Computed values

Rh6CaGe4 (P-6m2) by DFT-r2SCAN -> mean interband ε2 from 800 to 2500 nm 36
Al2V5C3 (R-3m) by DFT-r2SCAN -> unscreened plasma energy of free electrons 3.50 eV, least unscreened plasma energy over polarisations 1.41 eV, lowest plasmon 13.41 eV, sunlight absorbed by an opaque piece 48 %, daylight through a 10 nm film 27 %, width of hyperbolic range 0.00 eV
GaCu2Ba2F12 (P-1) by DFT-r2SCAN -> bulk over shear modulus 2.23, longitudinal sound speed 4.51 km/s, transverse sound speed 2.39 km/s, mean sound speed 2.67 km/s, Debye temperature 337 K, minimum lattice thermal conductivity 0.93 W/(m K)
KSm(SO4)2·H2O (P21/c) by DFT-r2SCAN -> volume 12.7 Å³/atom
GdAuIn (P-62m) by DFT-r2SCAN -> colour CIELAB (L*) 78, colour CIELAB (a*) 3, colour CIELAB (b*) 7, colour CIELAB (C*) 8
InCdAuCa (Cmc21) by DFT-r2SCAN -> electrons per atom (filled shells, Au 5d) 9.7, band centre from the Fermi level (filled shells, Au 5d) -4.99 eV, electrons per atom (filled shells, Cd 4d) 10, band centre from the Fermi level (filled shells, Cd 4d) -9.19 eV, electrons per atom (filled shells, In 5s) 1.5, band centre from the Fermi level (filled shells, In 5s) -5.64 eV
PtFeZr4 (P4/mcc) by DFT-r2SCAN -> field gradient Vzz (Zr) 7.59 ×10²¹ V/m², field gradient's asymmetry (Zr) 0.93, quadrupole coupling size (Zr) 32.3 MHz, highest NQR line (Zr) 8.65 MHz, field gradient Vzz (Fe) -2.30 ×10²¹ V/m², field gradient's asymmetry (Fe) 0.00
AgCa2Ge2 (C2/m) by DFT-r2SCAN -> reflectance (450 nm) 48 %, reflectance (550 nm) 45 %, reflectance (633 nm) 40 %, reflectance (650 nm) 40 %
HfRh (Pm-3m) by DFT-r2SCAN -> mean Bader charge (Hf) 1.62 e, mean Bader charge (Rh) -1.62 e
AuCu5Pt6 (Immm) by DFT-r2SCAN -> volume 14.0 Å³/atom
Rb2BaFeO4 (I-4) by r²SCAN+U -> net moment 0.00 μB/atom
Ca3SrCs4Br12 (Im-3m) by r²SCAN+rVV10 -> field gradient Vzz (Cs) 0.74 ×10²¹ V/m², field gradient's asymmetry (Cs) 0.00, quadrupole coupling size (Cs) 0.061 MHz, highest NQR line (Cs) 0.013 MHz, field gradient Vzz (Sr) 0.00 ×10²¹ V/m², field gradient Vzz (Ca) -0.85 ×10²¹ V/m²